Computed values

crystal, symmetry, case, theory, result
SnGeO₄(100) surface, P-42₁m, d_slab = 7.0 Å, LDA, ionisation energy 8.29 eV
Pt2Al9, P21/c, "(001) surface, 13.2 Å film", PBEsol, E_surf 1.47 J/m2
NiSbS, P213, -, PBE, density of states within about 0.4 eV of the Fermi energy 0.459 states/eV per atom
AgCuAl₃(11-20) surface, P3m1, d_slab = 8.5 Å, PBE, E_surf 0.79 J/m2